First-principles data

## CrPS4 (C2/m, #12)
rVV10 results
net moment: 0.50 μB/atom

## NiTiSi4 (Amm2, #38), under an applied pressure of 7.5 GPa
r²SCAN results
volume: 12.5 Å³/atom

## RhIr (P4/mmm, #123), -1.5% biaxial strain parallel to (001)
PET-OMAD-S (machine-learned potential) results
energy relative to the unstrained cell: 12.97 meV/atom
mean in-plane stress, positive in tension: -10.03 GPa

## InGa2BSb4 (P3m1)
GGA-PBE results
volume: 28.5 Å³/atom

## CuPt-ordered Ga2PAs (R3m), +3% uniaxial strain along [0001]
GGA-PBE results
mean transverse strain: -0.463 %

## Ga2Cd4AgIr (R3m, #160)
GGA-PBE results
remark: doubtful: it includes the strain energy of another functional's geometry
energy of formation: 0.04 eV/atom

## fcc LaH3, -0.5% uniaxial strain parallel to [110]
GGA-PBE results
energy relative to the unstrained cell: 0.031 meV/atom
uniaxial stress, positive in tension: -0.198 GPa

## Ga3InSe3S (P3m1, #156)
r2SCAN+rVV10 results
bulk modulus: 31 GPa